compound; symmetry; case; functional; energy relative to the unstrained cell [meV/atom]; mean in-plane stress, positive in tension [GPa]
O₆Sb₂Sn; C2/c; -2.4% biaxial strain in the (001) plane, other dimensions held; DFT (r2SCAN); 15.07; -7.851